Calculated properties

Task: estimate the PBEsol result for Si: the Si(001) surface with 1 C, 1 Ge and 1 H added, structure 6f394e.
Answer: E − E_start -0.15 eV